{"formula": "KSr2Y2Ge2O8(AsO4)", "sg": "Ibca", "xc": "DFT-HSE06", "computed smallest direct band-gap energy E_g,dir [eV]": 4.66, "computed band gap in the presence of spin-orbit coupling [eV]": 4.66, "volumetric mass density [g/cm^3]": 4.68, "ΔE vs. competing phases [meV per atom]": 37}
{"formula": "barium lead sulfide BaPbS2", "sg": "R-3m", "xc": "DFT-HSE06", "computed smallest direct band-gap energy E_g,dir [eV]": 2.55}
{"formula": "Ta2Ti2Al3La4Ba2CsO22", "sg": "P21/c", "xc": "DFT-HSE06", "computed smallest direct band-gap energy E_g,dir [eV]": 3.75}
{"formula": "Na2NbO6As", "sg": "C2/c", "xc": "DFT-HSE06", "computed smallest direct band-gap energy E_g,dir [eV]": 5.00}
{"formula": "MgPbTeO6", "sg": "P-31c", "xc": "DFT-HSE06", "computed smallest direct band-gap energy E_g,dir [eV]": 1.82}
{"formula": "TaO(AsO4)", "sg": "Cmc21", "xc": "DFT-r2SCAN", "computed smallest direct band-gap energy E_g,dir [eV]": 4.08}
{"formula": "Cd19Te15Se4", "sg": "P3", "xc": "DFT-HSE06", "computed smallest direct band-gap energy E_g,dir [eV]": 1.33}
{"formula": "MnFe2GaO6", "sg": "P-1", "xc": "r²SCAN+U", "computed smallest direct band-gap energy E_g,dir [eV]": 1.15, "computed band gap in the presence of spin-orbit coupling [eV]": 1.12}